low-density a-InGaZnO4 (ρ = 4.75 g/cm³), O atom (bonded to 2 In and 1 Ga; 3.33 Å from the defect) at interstitial H (charge -1; as a hydroxyl; nearest metals Ga at 2.6 Å, In at 2.9 Å, In at 3.0 Å, Ga at 3.8 Å and Zn at 3.8 Å)
functional: r²SCAN
remark: not checked against measurements; a learned potential made the glass; metals trap two of the electrons, and in HSE06 such forms are almost never as stable as charge +1; without the cell's charged background, about 0.2 eV higher per unit of positive charge; with the core hole its sign may differ
initial-state chemical shift of the O 1s binding energy from its mean in the defect-free film: -0.33 eV
initial-state chemical shift of the O 1s XPS binding energy from the same atom's defect-free value: -0.25 eV